Simulation summary

Crystal, Space group, Method, Remark, Volume [Å³/atom]
Lu2Sc2CS3, Cmmm, PET-OMAD-S (machine-learned potential), -, 17.0
In3AlP2As2, Fmm2, r²SCAN, -, 25.5
RhCo4Pt3, C2/m, PBEsol, -, 12.8
Ge2SeTe, R3m, MACE-MPA-0 (machine-learned potential), -, 25.8
CoPd3Ni4, I4/mmm, EAM (force field), -, 12.6
TaNb3Ga2, Amm2, N12, -, 16.8
Co6Ga2Al4ZnIn, C2/m, PET-OMat-S (machine-learned potential), -, 13.7
AgAuCu4I4Br4, Imm2, r²SCAN, -, 29.6
Ta3W2Mo, P4/mmm, N12, -, 16.5
AgScInAl, Pmmm, r²SCAN, -, 19.3
Y2InN, Cmcm, PET-MAD-S 1.6 (machine-learned potential), -, 20.4
CaMnF6, C2/m, r2SCAN+rVV10, doubtful: it relaxed to a cell whose proportions differ from the given one's by over 8%, 14.4
NbF4, I4/mmm, rVV10, -, 13.4
La2TiN2TeS, I4mm, HSE06, -, 19.9
Ge3C, R-3m, r2SCAN+D3(BJ)-ATM, -, 17.1
FePd8Ni2, C2/m, EAM (force field), -, 13.9
Hf3Zr6Ti3Fe2Se4, P31m, r2SCAN+rVV10, -, 18.2
LaYTaNbO8, C2, r²SCAN, -, 13.1
Pd4As, P-421c, PBEsol, -, 15.1
Ti6NbMoCo4, I4/mmm, AM05, -, 13.8
Mo5Ir4Rh, P4/mmm, PBEsol, -, 14.5
ZrTiS2Se2, P2/m, r2SCAN+D3(BJ), -, 22.3
LaSc5Rh4, P4/mmm, PET-OMat-S (machine-learned potential), -, 19.4
MnRhNiGa, F-43m, PBEsol, -, 12.6